1. Cs$_{23}$Ti$_{12}$O$_{35}$ in Cm: r2SCAN+U E$_{f}$ -2.58 eV/atom
2. orthorhombic MgSiN$_{2}$: HSE06 hybrid DFT E$_{f}$ -1.25 eV/atom